Computed values

compound & system & theory & remark & result \\
\hline
pristine Ru(10$\bar{1}$0) & reaction Ru(EtCp)2 → C14H17Ru* + H* (by C-H scission; Ru(EtCp)2 = bis(ethylcyclopentadienyl)ruthenium) at a full inhibitor layer of (dimethylamino)trimethylsilane (bound by SiMe3(NMe2) → SiC5H14N* + ½ H2; 2.2 per nm²), less one molecule per cell,, 0.92 nm² periodic slab model & optB88-vdW//r2SCAN+rVV10 & not checked against measurements; crowded by its periodic images; its electronic state is in doubt; r2SCAN+rVV10's magnetism here may be an artefact & energy barrier with respect to the adsorbed state 0.88 eV \\
clean TiSi$_2$(001) with the C54 structure & reaction C6H6N* + H2O → aniline + OH* at a full inhibitor layer of aniline (bound by aniline → C6H6N* + H*; 4.5 per nm²), 1.57 nm² periodic slab model & RPBE//r2SCAN+rVV10 & r2SCAN+rVV10 missed its lab check on layers' densities and losses; a higher saddle may lie on the way; a lower path may exist; the saddle may be that of another motion; the slab has a lower form & energy barrier with respect to the adsorbed state 0.84 eV; transition-state level, with the zero of energy at the separated reactants 0.81 eV \\
amorphous HfO$_2$ surface with an OH density of 6.7 nm⁻² & reaction C3H4F3S* → C3H3F3 + S* + H* at a full inhibitor layer of CF3C2H4SH (bound by CF3C2H4SH + OH* → C3H4SF3* + H2O; 3.3 per nm²), 1.19 nm² periodic slab model & r2SCAN+rVV10 & this method missed its lab check on layers' densities and losses; one patch of a glass that a learned potential made & ΔE‡ 1.87 eV; energy change of reaction, with the products still adsorbed 1.34 eV; reaction energy with products at infinite separation 2.02 eV; desorption energy E$_{des}$ of the gas-phase product 0.68 eV \\
4H-SiC(0001), with one H on each top Si atom & reaction Si-H* + Hf(MeCp)2Me(OMe) → Si-Me* + HfH(MeCp)2(OMe) (Hf(MeCp)2Me(OMe) = methoxo(methyl)bis(methylcyclopentadienyl)hafnium), 0.98 nm² cell & rev-vdW-DF2//r2SCAN+rVV10 & r2SCAN+rVV10 missed its lab check on barriers; a lower path may exist; on the hexagonally stacked one of this polytype's two terraces & energy barrier with respect to the adsorbed state 2.51 eV; transition-state level, with the zero of energy at the separated reactants 1.92 eV \\